Computed values

## SnWO4 (Pnna)
derived from AMSET without the carriers' screening of phonons (r2SCAN's bands fitted to HSE06's, with spin-orbit coupling), and from the phonons' Boltzmann equation (r2SCAN) results
peak n-type ZT at 900 K with the lattice thermal conductivity scaled from 300 K: 0.2898